Calculated properties

Calculations on BiCuO2 (Immm) with SevenNet-0 (machine-learned potential) yield an E − E(Pma2) of -142.8 meV/atom.